Simulation summary

crystal	case	theory	remark	energy of the conduction valley at 0.33 of the way from Γ to Z relative to the band edge in the undoped host [eV]	change upon doping in the energy offset from the CBM of the conduction valley at fractional position 0.33 on the path from Γ to Z [eV]
Si3Ge (P-4m2) with Bi on 0.521% of the Si sites (1.9×10²⁰ cm⁻³)	ordered alloy, periodic array of neutral dopants, site beside 2 Si and 2 Ge, at the undoped r2SCAN lattice, site symmetry mm2, no spin-orbit coupling	TASK on r2SCAN geometries	not checked against measurements; another form is close in energy, and other methods may prefer it	0.254	-0.023